First-principles data

Compound, System, Method, Remark, Result
formation of SiH3SiH2SiH2* and HI* from Si3H8* and I* on Si-terminated MoSi2(10-11) (hexagonal phase), -, RPBE//rev-vdW-DF2, not checked against measurements; the surface itself rearranges; a bond is so stretched that an adsorbate may be little more than its pieces, reaction energy for separately adsorbed reactants and products 0.67 eV
SiI3N(CH3)2(ads) → SiI2N(CH3)2(ads) + I(ads) on Si-terminated Mo5Si3(110), -, RPBE//rev-vdW-DF2, not checked against measurements, reaction energy for separately adsorbed reactants and products -1.20 eV
reaction Al(N(CH3)2)Cl2* → AlCl2* + N(CH3)2* on Al/Cu-terminated η2-CuAl(001) (axes b < c < a), -, r2SCAN+rVV10//rev-vdW-DF2, this method puts whole depositions too far uphill, reaction energy for separately adsorbed reactants and products 0.84 eV
W(110) clean surface, "reaction Et* → CH2=CH2* + H* (ligand's decomposition on a metal; following C2H6 → Et* + H), A = 1.13 nm² per surface cell", rev-vdW-DF2//r2SCAN+rVV10, not checked against measurements, E_rxn -0.40 eV; ΔEr (product at best site found) -0.66 eV
the reaction Zr(N(CH3)2)3(Cp)* → Zr(CH3NCH2)(N(CH3)2)2(Cp)* + H* on Al-terminated D023-ZrAl3(110), -, RPBE//rev-vdW-DF2, this method puts whole depositions too far uphill, reaction energy for separately adsorbed reactants and products -0.22 eV
otherwise H-covered InN(0001), "reaction GaCl(g) + NH2* → NH(GaHCl)* (insertion in a surface bond) at a surface In atom, H on three top atoms in four, a neighbouring In bears H, 1.30 nm² cell", HSE06-D3(BJ)//r2SCAN+rVV10, not checked against measurements; other bonds change too; the surface rearranged as it relaxed, product energy referenced to the separated reactants -1.23 eV
the reaction SiH3SiH2* → SiH3* + SiH2* on Si/Ti-terminated Ti5Si3(0001), -, rev-vdW-DF2, not checked against measurements; the program warned about an electronic state, reaction energy for separately adsorbed reactants and products -0.99 eV
the reaction CHCCHC* → 2 CHC* on Ir(100), -, r2SCAN+rVV10//rev-vdW-DF2, not checked against measurements, reaction energy for separately adsorbed reactants and products -0.32 eV
β-Ga2O3(010) slab with a fluorinated surface holding 11.6 F per nm², "ligand transfer F* + SiF3Cl → Cl* + SiF4, which hands Cl to a top Ga atom (originally bonded to 3 F and 2 O), surface area of 1.37 nm² per cell", r2SCAN+rVV10, "not checked against measurements; the ligand ends on another atom; the surface is metastable, as it has a lower form", ΔE from the most strongly bound state found to the isolated products 0.75 eV
the reaction Al(CH3CH(CH2)CH3)3Cl* + NiCl* → Al(CH3CH(CH2)CH3)2Cl* + Ni(CH3CH(CH2)CH3)Cl* on Al-terminated NiAl(100), -, optB88-vdW//rev-vdW-DF2, this method puts whole depositions too far uphill, reaction energy for separately adsorbed reactants and products -0.80 eV
otherwise H-covered diamond(001)-2×1, "reaction NH2* → NH* + H* (decomposition of an adsorbed fragment; the group's H moves to a surface C atom that is bonded to its site) at the two atoms of one dimer (C-NH2 and bare C), 1.01 nm² cell", HSE06-D3(BJ)//r2SCAN+rVV10, not checked against measurements, E_rxn -0.28 eV
reaction Al(EtCp)Cl* → AlCl* + (EtCp)* on Al/Ru-terminated RuAl(110), -, rev-vdW-DF2, "this method puts whole depositions too far uphill; an adsorbate's ring lies on the surface, and has nearly left its metal", reaction energy for separately adsorbed reactants and products -0.29 eV
α-AlF3(01-12) at its fivefold site, "ligand transfer F* + SiCl4 → Cl* + SiFCl3, which hands Cl to a top Al atom (originally bonded to 5 F; already with 1 Cl in place of as many F), 1.92 nm² cell", RPBE//r2SCAN+rVV10, not checked against measurements; other bonds change too; the ligand ends on another atom, ΔEr from isolated reactants to desorbed products -0.04 eV; product desorption energy -1.43 eV
Cp ligand loss from Hf(N(CH3)2)2(Cp)* to give Hf(N(CH3)2)2* and adsorbed Cp on the Hf/N-terminated (100) surface of HfN, -, optB88-vdW//rev-vdW-DF2, this method puts whole depositions too far uphill, reaction energy for separately adsorbed reactants and products 0.07 eV
bare alpha-quartz SiO2 (0001) with bridging-oxygen (siloxane) termination, "reaction AlMe3 → AlMe2* + Me* (dissociative adsorption), in-plane supercell area of 1.44 nm²", HSE06-D3(BJ)//r2SCAN+rVV10, not checked against measurements; another bond may react more easily; may be largely strain, final-state energy referenced to the separated reactants 1.48 eV
amorphous La2Si2O7 network, "reaction La-O + CH3OH → La-OCH3 + H-O of one molecule with one La-O bond, one representative bond of length 2.51 Å between the attacked La (bound to 7 O) and the departing O (bound to 1 Si and 2 La, at 97° and 136° to the bond)", r2SCAN+rVV10, this method missed its lab check on reaction energies; a learned potential made the glass; other bonds change too; the search is unsure in glasses with a metal; the molecule falls apart with no barrier, energy of the product minus that of the free molecule plus the empty glass 1.11 eV